* alpha-Al₂O₃, vacancy-lanthanum pair (V_{O}–La_{Al}), defect charge -1, electron spin 1/2, point symmetry ~C1: r2SCAN on HSE06 geometries total spin-up minus spin-down population of the Al atoms 0.41 electrons, total spin-up minus spin-down population of the La atoms 0.35 electrons, total spin-up minus spin-down population of the O atoms 0.24 electrons